compound & symmetry & case & functional & electronic DOS in a window of about ±0.4 eV centered on the Fermi energy [states/eV per atom] \\
\hline
Ta₃W₁₃ & Amm2 & at a pressure of 10 GPa & DFT (r2SCAN) & 0.360 \\